Calculated properties

We ran PBEsol on stannite Cu2HgSnSe4 (remark: doubtful) and found that its κl,avg (300 K) is 2.310 W m-1 K-1, its κL (⊥ c, 300 K) is 2.532 W m-1 K-1, its lattice thermal conductivity in the c direction at 300 K is 1.865 W m-1 K-1 and its directionally averaged lattice thermal conductivity at 300 K without isotope scattering is 2.325 W m-1 K-1. We ran PET-MAD-S 1.6+D3(BJ) (machine-learned potential) on 1T-HfSe2 and found that its κl,avg (300 K) is 5.994 W m-1 K-1, its κL (⊥ c, 300 K) is 8.278 W m-1 K-1, its lattice thermal conductivity in the c direction at 300 K is 1.427 W m-1 K-1 and its directionally averaged lattice thermal conductivity at 300 K without isotope scattering is 6.045 W m-1 K-1.